| Compound | Symmetry | Case | Theory | Remark | Result | measured |
|---|---|---|---|---|---|---|
| thallium monoselenide | P6<sub>3</sub>/mmc | - | MACE-MPA-0 (machine-learned potential) | - | heat of formation -0.2 eV atom⁻¹ | TlSe (I4/mcm): formation enthalpy = -61.3 kJ/mol (298 K) |
| B20 cobalt monosilicide(001) surface | - | 8.8 Å film | LDA | doubtful: it includes the strain energy of another functional's geometry | γ<sub>surf</sub> 2.4 J m-2 | - |